PBEsol predicts that Pt3Ni3Cd2 (Pmmm) has a bulk elastic modulus of 195 GPa.
LDA predicts that AlGa7As2Sb6 (Pm) has a formation energy per atom of -0.18 eV atom⁻¹.
HSE06 predicts that Fe5Co6Ga (Cmmm) (+1.5% shear strain between [001] and [010]) has a DOS within ~0.4 eV of EF of 0.134 states/eV per atom, a near-EF spin polarization of 79.90 % and a maximum atom-resolved spin moment of 3.248 Bohr magnetons.
PBEsol predicts that wurtzite magnesium selenide (P6_3mc) (under uniaxial strain of -1.5% in the [1-100] direction) has a strain averaged over the two transverse directions of 0.551 %.
PBEsol+DMFT gives PtV3B4 (Pmmm) (ε_biax = +3% in the (001) plane, all other strains zero) a calculated electronic band gap of 0.00 eV.
r2SCAN predicts that Ti2VSn (Cmcm) has a mean atomic volume of 16.9 Å³/atom.
WC gives CaC2 (I4/mmm) (-2.4% biaxial strain in the (110) plane) a hole effective mass mh* harmonically averaged over directions of 1.985 m_e.
r2SCAN predicts that CuYBaS3 (Cmcm) has a mean atomic volume of 23.1 Å³/atom.
r2SCAN predicts that Cs2SrF4 (I4/mmm) has a mean atomic volume of 24.0 Å³/atom.
rev-vdW-DF2 gives Cu4Sb4Se3STe4 (Pm) (-3% (001) biaxial strain) a hole effective mass mh* harmonically averaged over directions of 0.433 m_e, a total energy per atom referenced to zero strain of 14.81 meV/atom and an average in-plane stress (tensile positive) of -3.143 GPa.
PBEsol predicts that Rh5CuCe2B2 (I4/mmm) has a net spin moment of 0.04 μB/atom.
HSE06+D3 predicts that C8H18N2S4 (C2/m) has a calculated electronic band gap of 2.93 eV.
r2SCAN+D3(BJ) predicts that Sr2CaCl6 (Immm) has a formation energy per atom of -2.85 eV atom⁻¹.
r2SCAN gives GaRhFeZr (F-43m) an a-axis length of 6.153 Å, a density of 9.114 g cm⁻³ and a mean nearest-neighbour (NN) spacing of 2.665 Å.
r2SCAN gives Pt4Ni3Fe (I4/mmm) a net spin moment of 0.94 μB/atom.
MACE-MPA-0 (machine-learned potential) gives Cu2BaSi (Pmmn) a Hill-averaged shear modulus GH of 25.10 GPa, a polycrystalline Young's modulus (Hill) of 64.74 GPa, a Voigt-Reuss-Hill Poisson ratio ν_VRH of 0.290, a polycrystalline P-wave velocity of 3.918 km/s, a transverse wave speed cT in a polycrystalline solid of 2.132 km/s and a Debye temperature from elastic constants of 252.7 K.
optPBE-vdW predicts that SrCuNiP2 (C2) (remark: doubtful: it includes the strain energy of another functional's geometry) has a formation energy per atom of -0.67 eV atom⁻¹.
OFR2 predicts that HfTi3C4 (Cmmm) (remark: doubtful: it includes the strain energy of another functional's geometry) has a formation energy per atom of -1.03 eV atom⁻¹.
vdW-DF2 predicts that AlFe2Ge (P4/mmm) (P4/mmm ordering, 67% unlike pairs) has a net spin moment of 0.00 μB/atom.
r2SCAN predicts that SnRh6Mo (P4/mmm) (+1% (001) biaxial strain) has a mean atomic volume of 14.8 Å³/atom.
r2SCAN gives Zr3C2 (P4/mbm) (on the lattice of Zr3B2) a calculated electronic band gap of 0.00 eV.
DSH predicts that C6H8B2Te4 (P-1) has a calculated electronic band gap of 3.25 eV.
optB88-vdW gives Ir2PtSi2 (P-3m1) a mean atomic volume of 15.2 Å³/atom.
r2SCAN predicts that Tl4SiC4 (P6_3mc) has a density of 9.472 g cm⁻³, a mean nearest-neighbour (NN) spacing of 2.175 Å, an a-axis length of 3.671 Å, a lattice parameter c of 26.84 Å and an avg. 1NN shell distance (Tl site) of 2.400 Å.